A two-dimensional (2D) nanosheet of Sn3MgO4 in I4mm (1-layer slab) was studied in LDA, where its calculated band gap equals 2.51 eV.
Within revTPSS, a (110) slab of NaSi2N3 in Cmc21 (9.5 Å thick) is found to have a calculated band gap of 3.23 eV.
Within LDA, ScGa2Al3N6 in Cm is found to have a calculated band gap of 3.06 eV.
Within r2SCAN+rVV10, ordered SnS1.5Se0.5 in Pm is found to have a calculated band gap of 1.23 eV.
Within PBEsol, the (100) surface of marcasite-type RuTe2 in Pnnm (10.7 Å film) is found to have a calculated band gap of 0.00 eV. Experimentally, bulk RuTe2 (phase not stated) has a band gap of 0.25 eV (thermal gap).
SnGe3Se2Te2 in Cm was studied in r2SCAN, where its calculated band gap equals 0.48 eV.
Within HSE06@PBE, a (001) slab of B1 zinc oxide (13.0 Å thick) is found to have a calculated band gap of 2.36 eV. As measured, bulk ZnO (phase not stated) has a band gap of 3.37 eV (direct, bulk, approximate).
Within LDA, ilmenite-type nickel(II) titanate is found to have a calculated band gap of 0.53 eV.
A two-dimensional (2D) nanosheet of MoSTe in R3m (1-layer slab) was studied in HSE06@PBE, where its calculated band gap equals 1.63 eV.
Within HSE06, Pb3Sn3Ge6Si8 in Pm (remark: doubtful: the step to a band edge, which was taken from another method's bands, may not hold here) is found to have a calculated band gap of 0.00 eV.
ordered Hf0.5Zr0.5O2 in P21/m was studied in HSE06, where its calculated band gap equals 5.93 eV.
Within PBE0@PBE, the (001) surface of LiAlO2 in P41212 (14.1 Å film) is found to have a calculated band gap of 6.36 eV.
Al2ScYO6 in R3 was studied in rSCAN, where its calculated band gap equals 5.15 eV.
A (11-20) slab of NiFeTe2 in P-3m1 (7.8 Å thick) was studied in optB86b-vdW (remark: doubtful), where its calculated band gap equals 0.00 eV.
Within PBEsol+D3(BJ), a (100) slab of Te5Se in P2 (11.6 Å thick) is found to have a calculated band gap of 0.31 eV.
Within HSE06@PBE, a (10-10) slab of wurtzite gallium arsenide in P63mc (3.5 Å thick) is found to have a calculated band gap of 2.42 eV. As measured, bulk GaAs (phase not stated) has a band gap of 1.43 eV (E0 gap).